| Formula | Symmetry | System | Method | Theoretical VBM–CBM gap [eV] | measured |
|---|---|---|---|---|---|
| rock-salt muriate of potash | - | at 1 GPa | GW (G0W0@LDA) | 8.26 | KCl (Fm-3m) at ambient pressure: band gap 8.4 eV (direct) |
| tetragonal Pb2SrCl6 | No. 139 | on the lattice of Pb2CaCl6 | PBE | 2.71 | - |